Within r²SCAN, the (10-12) surface plane of wadeite-type Rb2TiSi3O9 (terminated by O (out of SiO) over O (out of RbO), O, Rb (out of RbO), O, Si, Si (out of SiO) and Rb, from the bulk band edges) is found to have a conduction band minimum below the vacuum level of 2.52 eV.
The (10-12) surface plane of LaTiSbO6 in P-31c (terminated by 2 O over 2 O and TiSb, from the bulk band edges) was studied in r²SCAN, where its conduction band minimum below the vacuum level equals 3.99 eV.
The (001) surface plane of GdTa3O9 in C2/m (terminated by Gd over 2 O, from the bulk band edges) was studied in HSE, where its conduction band minimum below the vacuum level equals 2.64 eV.
Within HSE, the (0001) surface plane of Cu3VSeS3 in R3m (terminated by V over SeS3, from the bulk band edges) is found to have a conduction band minimum below the vacuum level of 2.53 eV.
The (001) surface plane of SrHfO3 (strontium hafnate) in Cmcm (terminated by O over Hf2O2, from the bulk band edges) was studied in r²SCAN, where its conduction band minimum below the vacuum level equals 1.39 eV.
Within r²SCAN, the (112) surface of Zr3SiO8 in I-42m (ending in O over O and 2 O, from the bulk band edges) is found to have a conduction band minimum below the vacuum level of 2.82 eV.
The (011) surface of BaAu2SiTe4 in I222 (ending in half a plane of Ba over Te, from the bulk band edges) was studied in HSE, where its conduction band minimum below the vacuum level equals 3.11 eV.
The (100) surface plane of BaAg2SnSe2S2 in C2 (terminated by Ag over SeS, from the bulk band edges) was studied in r2SCAN+rVV10, where its conduction band minimum below the vacuum level equals 4.11 eV.
The (111) surface plane of FeO (iron(II) oxide) in C2/c (terminated by O over 2 Fe, from the bulk band edges) was studied in HSE, where its conduction band minimum below the vacuum level equals 1.79 eV.
The (010) surface of CuInS2 in Pna21 (ending in S over CuIn, from the bulk band edges) was studied in r²SCAN, where its conduction band minimum below the vacuum level equals 4.81 eV. Measurements on CuInS2 (chalcopyrite, I-42d) find an electron affinity of 4.04 eV.
The (110) surface of pseudowollastonite-type SrGeO3 in C2/c (ending in half a plane of SrO2 over O, from the bulk band edges) was studied in HSE, where its conduction band minimum below the vacuum level equals 1.72 eV.
The (331) surface plane of hieratite (potassium fluorosilicate) (terminated by 2 F over KF, from the bulk band edges) was studied in r²SCAN, where its conduction band minimum below the vacuum level equals 0.35 eV.
The (100) surface of Ba3Zn6Si4TeO20 in C2/m (ending in 3 O over BaZn2Te, from the bulk band edges) was studied in HSE, where its conduction band minimum below the vacuum level equals 2.85 eV.
Within r2SCAN+rVV10, the (001) surface plane of C12H12CdI2N6 in P-1 (terminated by H over CN, from the bulk band edges) is found to have a conduction band minimum below the vacuum level of 3.78 eV.
The (0001) surface plane of BiSb3Te6 in R3m (terminated by Te over Bi, from the bulk band edges) was studied in HSE, where its conduction band minimum below the vacuum level equals 4.42 eV.
The (001) surface plane of Sr2CaMoO6 in P2_1/c (terminated by 2 O over CaMo, from the bulk band edges) was studied in HSE, where its conduction band minimum below the vacuum level equals 2.98 eV.
The (010) surface plane of Cs5FeO4 in P2_1/c (terminated by Cs over Cs and Cs, from the bulk band edges) was studied in HSE (remark: The ionisation energy lies outside the usual range, so it may be wrong), where its conduction band minimum below the vacuum level equals -0.76 eV.
The (001) surface plane of Cd2SnGeP4 in I-4 (terminated by half a plane of P over CdGe, from the bulk band edges) was studied in HSE, where its conduction band minimum below the vacuum level equals 4.34 eV.
Within HSE, the (011) surface plane of BaTi4O9 (barium tetratitanate) in Pmmn (terminated by BaO over O, from the bulk band edges) is found to have a conduction band minimum below the vacuum level of 2.16 eV.
The (10-10) surface plane of La3MnAlS7 in P6_3 (terminated by half a plane of Mn over S, from the bulk band edges) was studied in HSE, where its conduction band minimum below the vacuum level equals 2.38 eV.
Within HSE, the (001) surface plane of CaNiP2O7 in P-1 (terminated by half a plane of O over half a plane of O and Ca, from the bulk band edges) is found to have a conduction band minimum below the vacuum level of 3.80 eV.
Within r²SCAN, the (100) surface plane of KNa2CuO2 in I4mm (terminated by KNa2CuO2 over KNa2CuO2, from the bulk band edges) is found to have a conduction band minimum below the vacuum level of 1.00 eV.
The (010) surface plane of HgCdS2 in Pna2_1 (terminated by HgCdS2 over HgCdS2, from the bulk band edges) was studied in r2SCAN+rVV10, where its conduction band minimum below the vacuum level equals 5.18 eV.
Within r2SCAN+U, the (10-14) surface plane of FeGaF6 in R-3 (terminated by 2 F over FeGaF2, from the bulk band edges) is found to have a conduction band minimum below the vacuum level of 7.48 eV.